DFT results

r2SCAN+rVV10 run on MoF6 adsorbed on bare bixbyite In2O3(111), coverage 0.56 per nm², intact (remark: partly dissociated, with a bond stretched by over 18%; at best metastable, as a reacted form is lower in r2SCAN+rVV10; a bond of the surface opens) finished: shortest bond from adsorbate F to surface In = 2.12 Å, shortest bond from adsorbate Mo to surface O = 1.82 Å, largest change in Mo-F bond length on adsorption = 0.349 Å